* LaCp3 adsorbed on bare Cu(111), associative (non-dissociative) adsorption at 1.14 nm⁻²: r²SCAN+rVV10 (remark: at best metastable, as a reacted form is lower in r2SCAN+rVV10) shortest interfacial La-Cu bond, adsorbate La to substrate Cu 3.24 angstrom, maximum adsorption-induced La–C bond length change 0.124 angstrom, maximum adsorption-induced C–H bond length change 0.010 angstrom